* V3CoGaSe8 [R3m, no. 160], phosphorus-on-selenium substitution (next to 1 Ga and 3 V), 1 out of 16: HSE06 total magnetization of the cell 9 μ_B, maximum atom-resolved spin moment 1.665 μ_B
* stannite Cu2CdGeSe4 [I-42m, no. 121], ruthenium-on-copper substitution, doped with 10% ruthenium: PBEsol (remark: doubtful: the moment doesn't fit the electron count, so bands are partly filled on this k-mesh) total magnetization of the cell 2.63 μ_B, maximum atom-resolved spin moment 1.280 μ_B
* YZnGeN3 [Cc, no. 9], gallium-on-germanium substitution, 1 out of 6: r²SCAN-L total magnetization of the cell 1 μ_B, maximum atom-resolved spin moment 0.292 μ_B
* HfO2 [Pca21], H substituting for O (4-fold site), 6.25% H: r2SCAN total magnetization of the cell 1 μ_B, maximum atom-resolved spin moment 0.090 μ_B
* Ca2MoO5 [C2, no. 5], sodium-on-calcium substitution, 1 out of 8: r2SCAN total magnetization of the cell 1 μ_B, maximum atom-resolved spin moment 0.515 μ_B
* Ga6AlCN6 [C2, no. 5], middle pair: r2SCAN (remark: doubtful: the moment doesn't fit the electron count, so bands are partly filled on this k-mesh) total magnetization of the cell 1.803 μ_B, maximum atom-resolved spin moment 0.343 μ_B
* CaZn3F8 [Cm], neutral F interstitial, 36-atom cell: r2SCAN (remark: doubtful) total magnetization of the cell 1 μ_B
* InGa3Te3Se [P3m1, no. 156], bismuth-on-selenium substitution, 1 out of 4: rev-vdW-DF2 (remark: doubtful) total magnetization of the cell 0.492 μ_B, maximum atom-resolved spin moment 0.034 μ_B
* InGa3Se3S [R3m, no. 160], neutral gallium antisite on the selenium site (site 1 of 3), 32-site supercell: r²SCAN+D3(BJ) (remark: doubtful: the moment doesn't fit the electron count, so bands are partly filled on this k-mesh) total magnetization of the cell 0.778 μ_B, maximum atom-resolved spin moment 0.141 μ_B
* Cu2In2SiS6 [Cc, no. 9], neutral vacant copper site (site 1 of 2), 44-site supercell: DD-r²SCANH (remark: doubtful) total magnetization of the cell 0.500 μ_B, maximum atom-resolved spin moment 0.258 μ_B
* CoTeBr [Cm], neutral Te vacancy, 36-atom cell: r²SCAN+rVV10 (remark: doubtful) total magnetization of the cell 4 μ_B, maximum atom-resolved spin moment 1.692 μ_B
* double perovskite Ba2MoNiO6, neutral molybdenum antisite on the nickel site, 40-site supercell: optPBE-vdW (remark: not the ground state) total magnetization of the cell 7.999 μ_B, maximum atom-resolved spin moment 1.498 μ_B